At the rev-vdW-DF2 on r2SCAN+rVV10 geometries level, one Xe atom in amorphous Si4O5N2 (at one cell's bottleneck, in a ring of 8 Si, 1 N and 7 O atoms, centred 1.84 Å from the nearest atom of the undisturbed glass, closest contact Xe to O 2.61 Å) (remark: not checked against measurements; a learned potential made the glass) shows an ETS − E_gas for permeation (TS: highest point of the easiest path through the glass, gas: free-gas reference state) of 4.85 eV and an energy barrier for diffusion along the easiest path through the glass (highest point minus lowest-energy site) of 4.47 eV. According to rev-vdW-DF2 on r2SCAN+rVV10 geometries, one Cl2 molecule in TiSi2O6 in the amorphous state (at one cell's bottleneck, in a ring of 7 Si and 7 O atoms, centred 1.69 Å from the nearest atom of the undisturbed glass, closest contact Cl to O 2.75 Å) (remark: not checked against measurements; a learned potential made the glass; for the intact gas, which may also react with the glass) has an ETS − E_gas for permeation (TS: highest point of the easiest path through the glass, gas: free-gas reference state) of 1.82 eV and an energy barrier for diffusion along the easiest path through the glass (highest point minus lowest-energy site) of 2.44 eV. At the r2SCAN+rVV10 level, one Ar atom in SnO2 in the amorphous state (at one cell's bottleneck, in a ring of 5 Sn and 5 O atoms, centred 1.63 Å from the nearest atom of the undisturbed glass, closest contact Ar to O 2.40 Å) (remark: not checked against measurements; a learned potential made the glass; bonds of the glass change) shows an ETS − E_gas for permeation (TS: highest point of the easiest path through the glass, gas: free-gas reference state) of 4.37 eV, an energy barrier for diffusion along the easiest path through the glass (highest point minus lowest-energy site) of 4.29 eV and a zero-point vibrational energy correction to the permeation barrier height of 0.03 eV. According to rev-vdW-DF2 on r2SCAN+rVV10 geometries, one triplet O2 molecule in SiOₓ glass (x = 1.75, simulated as Si40O70) (remark: not checked against measurements; the glass is a bond-switching model; the search can miss sites where the gas takes an electron or reacts) has a median percolation barrier for permeation through 5 glass cells, each measured from the free gas of 0.83 eV and a median diffusion activation energy ED (5 cells, maximum along the most favourable pathway through the glass, measured from the most stable site) of 1.12 eV. According to r2SCAN+rVV10, one triplet O2 molecule in GeSe2 in the amorphous state (in the limiting constriction of one cell, whose centre lies 2.12 Å from the nearest atom of the undistorted network, shortest contact 2.76 Å for O···Se) (remark: not checked against measurements; a learned potential made the glass; the search can miss sites where the gas takes an electron or reacts; the top is approximate, as no saddle converged) has an ETS − E_gas for permeation (TS: highest point of the easiest path through the glass, gas: free-gas reference state) of 0.61 eV, an energy barrier for diffusion along the easiest path through the glass (highest point minus lowest-energy site) of 0.83 eV and a zero-point vibrational energy correction to the permeation barrier height of 0.03 eV. According to r2SCAN on r2SCAN+rVV10 geometries, one He atom in Y2O3 in the amorphous state (remark: not checked against measurements; a learned potential made the glass; in some cells counted from a lower form of the glass) has a median percolation barrier for permeation through 5 glass cells, each measured from the free gas of 1.46 eV and a median diffusion activation energy ED (5 cells, maximum along the most favourable pathway through the glass, measured from the most stable site) of 1.13 eV. At the r2SCAN+rVV10 level, one Ar atom in amorphous MgAl2O4 (at one cell's bottleneck, in a ring of 4 Al, 1 Mg and 5 O atoms, centred 1.12 Å from the nearest atom of the undisturbed glass, closest contact Ar to Al 2.24 Å) (remark: not checked against measurements; a learned potential made the glass; bonds of the glass change; a lower path may be missing) shows an ETS − E_gas for permeation (TS: highest point of the easiest path through the glass, gas: free-gas reference state) of 4.10 eV, an energy barrier for diffusion along the easiest path through the glass (highest point minus lowest-energy site) of 3.40 eV and a zero-point vibrational energy correction to the permeation barrier height of 0.04 eV. At the r2SCAN on r2SCAN+rVV10 geometries level, one HF molecule in GeO2 in the amorphous state (at one cell's bottleneck, in a ring of 9 Ge and 9 O atoms, centred 2.08 Å from the nearest atom of the undisturbed glass, closest contact H to O 2.19 Å) (remark: not checked against measurements; a learned potential made the glass) shows an ETS − E_gas for permeation (TS: highest point of the easiest path through the glass, gas: free-gas reference state) of -0.04 eV and an energy barrier for diffusion along the easiest path through the glass (highest point minus lowest-energy site) of 0.60 eV.